| Compound | Symmetry | Case | Theory | Remark | Result |
|---|---|---|---|---|---|
| corundum (Al$_{2}$O$_{3}$) | - | $\mathrm{N_{i}}$ center, charge -3, no free-carrier scattering, 1e20 defects/cm³ | r2SCAN + T-matrix and Boltzmann transport | this method missed its lab check on dopants that give free carriers; the defect's scattering is probably a little low | mean phonon-defect scattering rate from the force-constant change alone (2 THz) 0.96 ns⁻¹; mean phonon-defect scattering rate from the force-constant change alone (3 THz) 5.8 ns⁻¹; mean phonon-defect scattering rate from the force-constant change alone (4 THz) 32 ns⁻¹; mean phonon-defect scattering rate from the force-constant change alone (6 THz) 300 ns⁻¹; mean phonon-defect scattering rate from the force-constant change alone (8 THz) 230 ns⁻¹; mean phonon-defect scattering rate from the force-constant change alone (12 THz) 270 ns⁻¹ |
| AlN | No. 186 | ordered alloy with In substituting for 1 of 8 Al atoms, wurtzite structure, neutral Al7InN8 cell of symmetry P3m1, in shear on (10-10) along [-12-10], other stresses relaxed | RPBE | - | true shear stress (at 21% shear strain) 16.2 GPa; true shear stress (at 22.8% shear strain) 16.4 GPa; true shear stress (at 24.5% shear strain) 16.2 GPa; true shear stress (at 25.4% shear strain) 16.0 GPa; true shear stress (at 26.2% shear strain) 15.5 GPa; true shear stress (at 28% shear strain) 13.8 GPa |
| isolated K⁰–Hg⁰ atom pair | - | lowest electronic state found, relative to the separate atoms | scalar-relativistic ωB97M-V | not checked against measurements | interaction energy (0.3 Å apart) 8739.2 eV; interaction energy (0.35 Å apart) 5885.9 eV; interaction energy (0.4 Å apart) 4074.3 eV; interaction energy (0.45 Å apart) 2888.8 eV; interaction energy (0.5 Å apart) 2102.6 eV; interaction energy (0.6 Å apart) 1191.9 eV |
| amorphous Ta2O5 with 4.7 OH per nm² | - | reaction O-H* + Ru(EtCp)2 → O-Ru(EtCp)* + EtCpH (Ru(EtCp)2 = bis(ethylcyclopentadienyl)ruthenium) at a full inhibitor layer of trimethoxy(propyl)silane (bound by Si(nPr)(OMe)3 + H* → SiC5H13O2* + CH4O; 1.6 per nm²), less one molecule per cell,, 1.27 nm² cell, gas at 10 Pa | transition-state theory on ωB97M-V//r2SCAN+rVV10 | not checked against measurements; from a constrained structure, not a true saddle; one patch of a glass that a learned potential made; the product can fall back, so it assumes a further step that takes 1 s; the slab has a lower form; with estimated vibrations | log10 of the net rate per site in s⁻¹, ignoring competing reactions (150 °C) -12.0; log10 of the net rate per site in s⁻¹, ignoring competing reactions (250 °C) -10.6; log10 of the net rate per site in s⁻¹, ignoring competing reactions (350 °C) -8.2 |